First-principles data

At the PBEsol ΔSCF on r2SCAN+rVV10 geometries level, a surface Zr atom (bonded to 6 O, and to Cl of the adsorbate; 1.5 Å below the adsorbate-free surface's top heavy atom; one of 2 alike) beside intact adsorbed TiCl4 on hydroxyl-covered monoclinic ZrO$_{2}$($\bar{1}$11) with a bridging OH density of 4.5 × 10¹⁴ cm⁻² (at a coverage of 0.75/nm²) (remark: its lab check passed, but had no case like this; a bond of the surface opens; less sure for a transition metal in a compound) shows an E$_{B}$(Zr 3d5/2) − E$_{B}$(substrate Zr 3d5/2) of 0.14 eV.
According to TASK, an interstitial H defect in the near-interface region of an Al$_{2}$O$_{3}$/4H-SiC(0001) stack (0.4 Å into the amorphous Al$_{2}$O$_{3}$ from interface 2, the C face, (000$\bar{1}$), of 4H-SiC against Al$_{2}$O$_{3}$, bonded to 1 C at charge +1, bonded to 1 C at charge -1) (remark: one site in one model; shallow levels aren't counted; includes a wider rearrangement of the stack) has a thermodynamically stable charge state over the entire 4H-SiC band gap of -1 e.
According to DFT-r2SCAN, W diffusion along the Σ7 (21-30)[0001] symmetric tilt grain boundary in hcp Ru (remark: this method missed its lab check) has an E$_{m}$(W_Ru–V_Ru) along [0001] of 1.49 eV, an E$_{m}$(W_Ru–V_Ru) along [4$\bar{5}$10] of 2.48 eV and an activation energy for migration of the W interstitial or interstitialcy along [0001] of 1.38 eV.
At the rev-vdW-DF2 level, an ordered monolayer of the carboxylic acid C7HF5O2 (R-COOH → RCOO* + H*, R = pentafluorophenyl, H* on a surface anion) on bare (001) surface of the monoclinic polymorph of HfO$_{2}$ (packing density 1.9 molecules/nm², 1 per supercell) (remark: this kind of calculation missed its lab check; such changes were mostly too negative; the surface may rebuild to a lower form; the reference surface relaxed to a lower form) shows a ΔWF upon coating (vacuum-level offset, band bending not included) of -0.96 eV.
At the rev-vdW-DF2 level, H abstraction from CH$_{3}$CH$_{2}$OH* forming CH$_{2}$CH$_{2}$OH* and H* on Ir(111) functionalized with 3.1 acac per nm² (1.61 nm² cell, acac: acetylacetonate) (remark: the layer has a lower arrangement that the search missed; the layer rearranges into a higher form than its reference, and a lower one may exist; the search may have missed a lower arrangement of the layer) shows a carbon-hydrogen distance in the activated complex (bond being broken) of 1.41 Å, a ν$_{imag}$ of the transition state (magnitude, slab frozen) of 830 1/cm, a Q$_{ads}$^TS (Bader, net) of 0.10 e and a zero-point energy contribution to the forward activation barrier of -0.14 eV.
At the DFT-HSE06 level, the Al$_\text{Si}$–Al$_\text{Si}$ center in Si (spin magnetic moments of 0 and 1 μB in charge states 0 and -1, respectively) (remark: such energies were too low in their lab check) shows a vertical photoluminescence energy for electron capture at charge 0 of 0.35 eV, a vertical photoionization energy for electron emission from charge state -1 of 0.87 eV, a vertical emission energy for radiative hole capture at charge state -1 of 0.27 eV and a vertical optical transition energy for hole ionization at q = 0 of 0.79 eV.
According to CCSD(T)//ωB97X-D3(BJ), the gas-phase dissociative electron attachment e⁻ + InCl3(OMe2) → InCl2(OMe2)⁻ + Cl (remark: not checked against measurements) has a thermochemical threshold E$_{th}$(0 K) of 1.13 eV.
At the transition-state theory on RPBE//r2SCAN+rVV10 level, the reaction H(g) + SiH2Cl* → SiH2* + HCl(g) (abstraction by a radical) at a surface C atom on otherwise hydrogen-terminated diamond(110) (with an H-terminated C neighbour, 1.07 nm² supercell) (remark: r2SCAN+rVV10 missed its lab check on barriers) shows a common logarithm of the barrier-crossing frequency per free site, in s⁻¹, from the gas at 1 Torr and 700 °C of 3.9, a common logarithm of the barrier-crossing frequency per free site, in s⁻¹, from the gas at 1 Torr and 900 °C of 4.2 and a common logarithm of the barrier-crossing frequency per free site, in s⁻¹, from the gas at 1 Torr and 1100 °C of 4.4.